Calculated properties

| Formula | Space group | Functional | E_form [eV/atom] |
|---|---|---|---|
| Ti3Ni4Zn | R-3m | DFT-r2SCAN | -0.38 |
| La₂Al₂Ge₃ | C2/m | DFT-r2SCAN | -0.69 |